Calculated properties

Calculations on Sr2SnO4 (P4_2/ncm, no. 138) (-1% uniaxial strain along [001]) with DFT-HSE06 yield an average lateral strain of 0.362 %.
Calculations on YZnSn (P6_3/mmc, no. 194) (+1% biaxial strain in the (0001) plane) with vdW-DF3-opt2 yield a near-Fermi-level density of states (DOS, window half-width ≈ 0.2 eV) of 0.500 states/eV per atom.
Calculations on Nb8Ti (I4/mmm, no. 139) (-3.6% biaxial strain in the (100) plane) with PET-OMat-S (machine-learned potential) yield a mean atomic volume of 18 Å³/atom.
Calculations on Ga2B2P3Sb (R3m, no. 160) (+4.5% biaxial strain in the (0001) plane) with LAK yield a calculated smallest direct gap of 0.565 eV.
Calculations on SnS2 (R-3m, no. 166) with r2SCAN+D3(BJ) yield a G_VRH of 22.68 GPa, a Hill Young's modulus EH of 56.19 GPa, an elastic tensor component C11 of 136.6 GPa, an elastic tensor component C12 of 33.51 GPa and an elastic tensor component C13 of 10.68 GPa.
With LAK, we obtain for LuBiC3N6 (R3, no. 146) (-2% biaxial strain in the (0001) plane) an average electron effective mass of 1.27 m₀.
With DFT-PBEsol, we obtain for SrAuSn2 (Cmcm, no. 63) (-2% uniaxial strain along [100]) a near-Fermi-level density of states (DOS, window half-width ≈ 0.2 eV) of 0.341 states/eV per atom, a total energy per atom referenced to zero strain of 1.317 meV per atom and a uniaxial stress σ (positive in tension) of -0.715 GPa.
With DFT-PBEsol, we obtain for Fe5SnAl4 (P4/mmm, no. 123) (on the lattice of Fe5GaAl4) a calculated bandgap of 0.0 eV.
With DFT-r2SCAN, we obtain for CaSnO3 (P4/mbm) a median optical transition energy of 9.200 eV.
Calculations on SrLi2Cu (Cmcm) with DFT-PBEsol yield a mean atomic volume of 23 Å³/atom.
Calculations on WGe2 (I4/mmm) (+2.4% biaxial strain in the (001) plane) with DFT-HSE06 yield a near-Fermi-level density of states (DOS, window half-width ≈ 0.2 eV) of 0.085 states/eV per atom, a total energy per atom referenced to zero strain of 22.94 meV per atom and a mean biaxial stress (tension positive) of 9.835 GPa.
Calculations on Ta6WSi (Pm-3, no. 200) with BEEF-vdW yield a mean atomic volume of 17 Å³/atom.
Calculations on In4SnSe4 (Pa-3, no. 205) with rev-vdW-DF2 yield an average electron effective mass of 0.10 m₀.
With DFT-r2SCAN, we obtain for W3Ir (Pm-3n, no. 223) a formation energy per atom of 0.0 eV atom⁻¹.
With DFT-r2SCAN, we obtain for Y4FeZn3 (P4/mmm, no. 123) a formation energy per atom of -0.2 eV atom⁻¹.
With DFT-r2SCAN, we obtain for Sr2AuCuP2 (P-6m2, no. 187) a near-Fermi-level density of states (DOS, window half-width ≈ 0.2 eV) of 0.128 states/eV per atom, a G_VRH of 42.02 GPa, a Hill Young's modulus EH of 105.3 GPa, an elastic tensor component C11 of 147.9 GPa, an elastic tensor component C12 of 48.21 GPa and an elastic tensor component C13 of 41.72 GPa.
With DFT-PBEsol, we obtain for Co4InNi (P-6m2, no. 187) a mean atomic volume of 12 Å³/atom.
With PET-OMat-S (machine-learned potential), we obtain for ordered LiTaSe1.5S0.5 (P3m1, no. 156) (remark: without LO-TO splitting) a highest optical phonon frequency at Γ of 352 1/cm.
Calculations on beta-cristobalite SiO2 (I-42d, no. 122) (+4.5% shear strain between [100] and [001]) with SG4 (remark: doubtful) yield a hole effective mass (harmonic mean over directions) of 2.256 m₀.
With PET-MAD-S 1.6+D3(BJ) (machine-learned potential), we obtain for Al4PAsBiSb (Pm, no. 6) a minimum optical phonon frequency ω_min at the Γ point (imaginary modes negative) of 43.14 1/cm.
Calculations on CsRbCdFeH6 (P3m1, no. 156) (on the lattice of CsRbMgFeH6) with DFT-PBEsol (remark: doubtful) yield a hole effective mass (harmonic mean over directions) of 5.772 m₀.
With DFT-PBEsol, we obtain for LiRa2ReO6 (Fm-3m, no. 225) an average electron effective mass of 0.91 m₀.
Calculations on VGa2 (P6222) with HSE12 yield a mean atomic volume of 15 Å³/atom.
With DFT-r2SCAN, we obtain for G-phase MnAl12 (+1.5% uniaxial strain along [111]) a mean atomic volume of 16 Å³/atom.
With DFT-HSE06, we obtain for Ca2AsH (P4/nmm) a bulk modulus B0 of 50 GPa.
Calculations on Ge2TiTe4 (C2/m, no. 12) with DFT (LDA) yield a mean atomic volume of 26 Å³/atom.
With rVV10, we obtain for ordered Ta0.5Nb0.5I3Br (C2, no. 5) (-1.5% uniaxial strain along [010]) a mean atomic volume of 34 Å³/atom.
With SOGGA, we obtain for Ca2CoWO6 (P21/c) (spins alternating (001) planes) (remark: doubtful: it includes the strain energy of another functional's geometry) an E − E(FM start) of 23.54 meV per Co atom.
With DFT-r2SCAN, we obtain for CrCo3S4 (P-43m) (+2% biaxial strain in the (001) plane, other dimensions held) an average nearest-neighbour interatomic distance of 2.170 Å, a minimum first-shell distance around Co of 2.203 Å and a maximum first-shell bond length around cobalt of 2.205 Å.
With DFT-HSE06, we obtain for TaTi5Fe2 (P-4m2, no. 115) a calculated bandgap of 0.0 eV.
With DFT-PBEsol, we obtain for MnFe3Pt12 (Im-3m, no. 229) (remark: not the ground state) a minimum optical phonon frequency ω_min at the Γ point (imaginary modes negative) of 65.27 1/cm.
With SevenNet-l3i5 (machine-learned potential), we obtain for Mn2Zr2CSn2 (I4/mmm, no. 139) (remark: without LO-TO splitting) a highest optical phonon frequency at Γ of 468 1/cm.